{"compound": "monoclinic HfO2", "space_group": "P21/c", "system": "Ca on Hf's site next to Nb on Hf's site, charge -2, spin 1/2, about C1 symmetry, nucleus: Hf with 7 O at 2.05 to 2.24 Å, 3.41 Å from the atom with the most spin", "method": "PBEsol on HSE06 geometries", "spin density integrated over the atom's Voronoi cell [electrons]": 0.009}